Simulation summary

## TiO2-II (100) (Pbcn), 9.1 Å film
PBEsol results
γ_surf: 1.30 J/m²
lab value: TiO2 (rutile, P42/mnm): mean surface energy = 2.2 J/m² (calorimetry)

## rhombohedral In2GaAl2As5 (11-20) (R3m), 8.3 Å film
PBEsol results
γ_surf: 0.61 J/m²

## monoclinic HfO2 (010), 5.2 Å film
PBEsol results
remark: doubtful: the cell's symmetry or starting geometry may have kept it from a lower structure
γ_surf: 2.66 J/m²

## orthorhombic MoCo2B4 (001) (Immm), 18.5 Å film
r2SCAN results
γ_surf: 2.51 J/m²

## TiSi2-type TiGe2 (001), 6.6 Å film
PBEsol results
γ_surf: 1.78 J/m²

## zinc blende BP (110), 4.8 Å film
PBE results
remark: doubtful: it includes the strain energy of another functional's geometry
γ_surf: 2.02 J/m²

## tetragonal HfSi4C5 (100) (I-4), 10.6 Å film
r2SCAN results
γ_surf: 3.78 J/m²

## rhombohedral GaAlN2 (11-20) (R3m), 6.3 Å film
LDA results
remark: doubtful: it includes the strain energy of another functional's geometry
γ_surf: 2.30 J/m²

## monoclinic Y2Sc2InN5 (100) (C2/m), 9.4 Å film
LDA results
γ_surf: 3.06 J/m²

## tetragonal ScInN2 (001) (I41/amd), 6.8 Å film
MACE-MPA-0+D3(BJ) (machine-learned potential) results
γ_surf: 1.46 J/m²

## MnP-type PdSn (100), 9.1 Å film
rev-vdW-DF2 results
remark: doubtful: it includes the strain energy of another functional's geometry
γ_surf: 1.28 J/m²

## rhombohedral Ga4C3 (11-20) (R-3m), 6.7 Å film
PET-OMAD-S (machine-learned potential) results
γ_surf: 1.36 J/m²